{"formula": "PH3 on 4H-SiC(0001) terminated by one OH group per surface Si atom", "case": "adsorbed without dissociation, 1.02/nm²", "xc": "r2SCAN+rVV10", "remark": "an idealized termination", "closest nonbonded contact between adsorbate P and surface O [Å]": 3.16, "largest change in d(P–H) from the free to the adsorbed molecule [Å]": -0.001}